First-principles data

[HSE06 on r²SCAN geometries] amorphous Ga-Zn oxide (Ga:Zn = 1:1), Zn atom (bonded to 4 O at 1.85 to 2.03 Å), defect-free, quenched sample 7 (remark: such values missed their lab check; a learned potential made the glass): quadrupole coupling C_Q of ⁶⁷Zn = -24.5 MHz
[DFT (r2SCAN)] a-InGaZnO (In:Ga:Zn = 1:1:4), Zn atom (bonded to 5 O; to 4 O without the defect; 3.72 Å from the defect) at interstitial H (charge +1; as a hydroxyl; nearest metals Zn at 2.4 Å, Ga at 2.4 Å, Zn at 2.6 Å, In at 2.7 Å and Ga at 2.8 Å) (remark: such values missed their lab check; a learned potential made the glass; includes a lasting rearrangement of the glass): quadrupole coupling C_Q of ⁶⁷Zn = 7.6 MHz, field-gradient asymmetry η = 0.52
[LAK on r²SCAN geometries] a-InGaZnO (In:Ga:Zn = 2:1:3), Zn atom (bonded to 4 O; 3.81 Å from the defect) at an O vacancy (charge 0; the missing O was bonded to 2 In, 1 Ga and 1 Zn; nearest metals In at 2.3 Å, In at 2.4 Å, Zn at 2.5 Å, Ga at 3.0 Å and Zn at 3.2 Å) (remark: such values missed their lab check; a learned potential made the glass; the sign means little, as η is near 1): quadrupole coupling C_Q of ⁶⁷Zn = 19.6 MHz
[LAK on r²SCAN geometries] a-InZnO (In:Zn = 2:1), Zn atom (bonded to 4 O; 3.96 Å from the defect) at an O vacancy holding one H (charge -1; as H on metal; the missing O was bonded to 2 In and 1 Zn; nearest metals In at 1.4 Å, In at 2.0 Å, Zn at 3.1 Å, Zn at 3.2 Å and In at 3.7 Å) (remark: such values missed their lab check; a learned potential made the glass; metals trap two of the electrons, and in HSE06 such forms are almost never as stable as charge +1; includes a lasting rearrangement of the glass): quadrupole coupling C_Q of ⁶⁷Zn = 33.3 MHz
[LAK on r²SCAN geometries] a-InZnO (In:Zn = 1:3), Zn atom (bonded to 4 O; 3.42 Å from the defect) at interstitial H (charge -1; as a hydroxyl; nearest metals Zn at 2.4 Å, Zn at 2.7 Å, Zn at 2.7 Å, In at 2.8 Å and In at 2.9 Å) (remark: such values missed their lab check; a learned potential made the glass; it may ionize in a larger cell; metals trap two of the electrons, and in HSE06 such forms are almost never as stable as charge +1; includes a lasting rearrangement of the glass): quadrupole coupling C_Q of ⁶⁷Zn = -19.2 MHz
[LAK on r²SCAN geometries] a-InZnO (In:Zn = 1:5), Zn atom (bonded to 4 O; 3.67 Å from the defect) at interstitial H (charge -1; as H on metal; nearest metals Zn at 1.6 Å, Zn at 1.6 Å, Zn at 2.6 Å, Zn at 2.7 Å and Zn at 2.9 Å) (remark: such values missed their lab check; a learned potential made the glass; the structure isn't a minimum in HSE06; usually not the lowest form at this charge; includes a lasting rearrangement of the glass): quadrupole coupling C_Q of ⁶⁷Zn = 31.5 MHz
[HSE06 on r²SCAN geometries] a-GaZnO (Ga:Zn = 1:2), Zn atom (bonded to 4 O; 3.72 Å from the defect) at an O vacancy (charge +2; the missing O was bonded to 4 Zn; nearest metals Zn at 2.2 Å, Zn at 2.6 Å, Zn at 2.8 Å, Ga at 3.1 Å and Zn at 3.3 Å) (remark: such values missed their lab check; a learned potential made the glass; includes a lasting rearrangement of the glass): quadrupole coupling C_Q of ⁶⁷Zn = 16.1 MHz
[HSE06 on r²SCAN geometries] a-InGaZnO (In:Ga:Zn = 1:2:1), Zn atom (bonded to 4 O; 2.55 Å from the defect) at interstitial H (charge +1; as a hydroxyl; nearest metals Ga at 2.4 Å, Zn at 2.6 Å, Ga at 2.7 Å, Ga at 3.3 Å and In at 3.4 Å) (remark: such values missed their lab check; a learned potential made the glass): quadrupole coupling C_Q of ⁶⁷Zn = -10.7 MHz
[HSE06 on r²SCAN geometries] a-GaZnO (Ga:Zn = 1:5), Zn atom (bonded to 4 O; 2.48 Å from the defect) at an O vacancy holding two H (charge +2; as one H on metal and a hydroxyl; the missing O was bonded to 1 Ga and 3 Zn; nearest metals Ga at 1.8 Å, Zn at 1.9 Å, Zn at 2.5 Å, Ga at 3.2 Å and Zn at 3.2 Å) (remark: such values missed their lab check; a learned potential made the glass): quadrupole coupling C_Q of ⁶⁷Zn = -27.6 MHz
[HSE06 on r²SCAN geometries] a-GaZnO (Ga:Zn = 5:1), Zn atom (bonded to 4 O at 1.91 to 2.03 Å), quenched, defect-free, sample ID 3 (remark: such values missed their lab check; a learned potential made the glass): quadrupole coupling C_Q of ⁶⁷Zn = -17.3 MHz
[HSE06 on r²SCAN geometries] amorphous InGaZnO4 of low density (4.75 g/cm³), Zn atom (neighbours O at 1.90, 1.93 and 1.97 Å; H at 1.82 Å; nearest metal Zn at 2.80 Å; 1.82 Å from the defect) at an O vacancy holding two H (charge 0; as two H on metals; the missing O was bonded to 1 In and 3 Zn; nearest metals Zn at 1.8 Å, In at 1.9 Å, Zn at 2.0 Å, Zn at 3.2 Å and Zn at 3.2 Å) (remark: such values missed their lab check; a learned potential made the glass; includes a lasting rearrangement of the glass): quadrupole coupling C_Q of ⁶⁷Zn = 24.6 MHz, field-gradient asymmetry η = 0.62
[LAK on r²SCAN geometries] a-InGaZnO (In:Ga:Zn = 1:3:2), Zn atom (bonded to 4 O; 3.76 Å from the defect) at an O vacancy (charge 0; the missing O was bonded to 2 Ga and 1 Zn; nearest metals Ga at 1.7 Å, Ga at 1.7 Å, Zn at 2.8 Å, Ga at 3.2 Å and Ga at 3.3 Å) (remark: such values missed their lab check; a learned potential made the glass): quadrupole coupling C_Q of ⁶⁷Zn = -21.2 MHz
[LAK on r²SCAN geometries] a-InGaZnO (In:Ga:Zn = 2:3:1), Zn atom (bonded to 5 O; 3.46 Å from the defect) at an O vacancy (charge 0; the missing O was bonded to 1 In and 2 Ga; nearest metals Ga at 1.7 Å, Ga at 1.8 Å, In at 2.6 Å, In at 3.2 Å and Zn at 3.5 Å) (remark: such values missed their lab check; a learned potential made the glass): quadrupole coupling C_Q of ⁶⁷Zn = -24.2 MHz
[LAK on r²SCAN geometries] amorphous In-Ga-Zn oxide (In:Ga:Zn = 1:3:6), Zn atom (with a share of the trapped electrons; neighbours O at 1.94, 1.96 and 2.09 Å; nearest metal Ga at 2.43 Å; 4.21 Å from the defect) at interstitial H (charge -1; as a hydroxyl; nearest metals Ga at 2.5 Å, Zn at 2.5 Å, In at 3.0 Å, In at 3.0 Å and Ga at 3.0 Å) (remark: such values missed their lab check; a learned potential made the glass; it may ionize in a larger cell; metals trap two of the electrons, and in HSE06 such forms are almost never as stable as charge +1): quadrupole coupling C_Q of ⁶⁷Zn = -16.2 MHz, field-gradient asymmetry η = 0.71
[HSE06 on r²SCAN geometries] amorphous Ga-Zn oxide (Ga:Zn = 2:1), Zn atom (bonded to 4 O; 3.58 Å from the defect) at interstitial H (charge -1; as H on metal; nearest metals Ga at 1.7 Å, Ga at 1.8 Å, Zn at 2.7 Å, Zn at 3.0 Å and Ga at 3.1 Å) (remark: such values missed their lab check; a learned potential made the glass; usually not the lowest form at this charge): quadrupole coupling C_Q of ⁶⁷Zn = 13.5 MHz
[DFT (r2SCAN)] a-InGaZnO (In:Ga:Zn = 3:1:1), Zn atom (bonded to 3 O; to 4 O without the defect; 1.61 Å from the defect) at an O vacancy (charge 0; the missing O was bonded to 2 In and 2 Zn; nearest metals Zn at 1.6 Å, Zn at 1.8 Å, In at 1.8 Å, In at 2.5 Å and Zn at 3.7 Å) (remark: such values missed their lab check; a learned potential made the glass): quadrupole coupling C_Q of ⁶⁷Zn = -7.1 MHz, field-gradient asymmetry η = 0.84
[LAK on r²SCAN geometries] a-InGaZnO (In:Ga:Zn = 5:1:6), Zn atom (bonded to 4 O; 3.19 Å from the defect) at interstitial H (charge -1; as H on metal; nearest metals Zn at 1.7 Å, Zn at 1.8 Å, Zn at 2.9 Å, Zn at 2.9 Å and In at 3.1 Å) (remark: such values missed their lab check; a learned potential made the glass; usually not the lowest form at this charge): quadrupole coupling C_Q of ⁶⁷Zn = 20.0 MHz
[HSE06 on r²SCAN geometries] a-InGaZnO (In:Ga:Zn = 10:1:1), Zn atom (bonded to 4 O at 1.91 to 2.10 Å), quenched, defect-free, sample ID 7 (remark: such values missed their lab check; a learned potential made the glass): quadrupole coupling C_Q of ⁶⁷Zn = 26.4 MHz
[DFT (r2SCAN)] a-InZnO (In:Zn = 1:1), Zn atom (bonded to 5 O; 3.96 Å from the defect) at interstitial H (charge -1; as H on metal; nearest metals Zn at 1.6 Å, Zn at 1.7 Å, In at 3.3 Å, Zn at 3.5 Å and In at 3.6 Å) (remark: such values missed their lab check; a learned potential made the glass; usually not the lowest form at this charge; the sign means little, as η is near 1): quadrupole coupling C_Q of ⁶⁷Zn = -18.6 MHz, field-gradient asymmetry η = 0.92
[LAK on r²SCAN geometries] amorphous In-Zn oxide (In:Zn = 5:1), Zn atom (bonded to 4 O; 3.96 Å from the defect) at an O vacancy (charge +2; the missing O was bonded to 3 In; nearest metals In at 2.2 Å, In at 2.4 Å, In at 2.7 Å, Zn at 2.9 Å and In at 3.4 Å) (remark: such values missed their lab check; a learned potential made the glass): quadrupole coupling C_Q of ⁶⁷Zn = 21.1 MHz
[LAK on r²SCAN geometries] amorphous In-Ga-Zn oxide (In:Ga:Zn = 1:1:2), Zn atom (bonded to 4 O; 2.96 Å from the defect) at an O vacancy with one H 4.3 Å away (charge -1; as H on metal; the missing O was bonded to 2 In and 2 Zn; the metals nearest to the vacant site are In at 1.7 Å, Zn at 1.9 Å, Zn at 2.0 Å, Zn at 2.6 Å and Zn at 3.3 Å) (remark: such values missed their lab check; a learned potential made the glass; it may ionize in a larger cell; metals trap two of the electrons, and in HSE06 such forms are almost never as stable as charge +1; includes a lasting rearrangement of the glass): quadrupole coupling C_Q of ⁶⁷Zn = 20.1 MHz
[HSE06 on r²SCAN geometries] a-InGaZnO (In:Ga:Zn = 5:1:3), Zn atom (neighbours O at 1.99, 2.03, 2.04 and 2.21 Å; H at 1.66 Å; nearest metal In at 2.99 Å; 1.66 Å from the defect) at an O vacancy holding one H (charge -1; as H on metal; the missing O was bonded to 3 In and 1 Zn; nearest metals In at 1.6 Å, In at 2.0 Å, Zn at 2.1 Å, In at 2.7 Å and In at 3.4 Å) (remark: such values missed their lab check; a learned potential made the glass; it may ionize in a larger cell; metals trap two of the electrons, and in HSE06 such forms are almost never as stable as charge +1): quadrupole coupling C_Q of ⁶⁷Zn = 13.1 MHz, field-gradient asymmetry η = 0.43
[DFT (r2SCAN)] a-InGaZnO (In:Ga:Zn = 1:4:1), Zn atom (bonded to 4 O at 1.88 to 2.09 Å), quenched, defect-free, sample ID 4 (remark: such values missed their lab check; a learned potential made the glass): quadrupole coupling C_Q of ⁶⁷Zn = -24.7 MHz, field-gradient asymmetry η = 0.78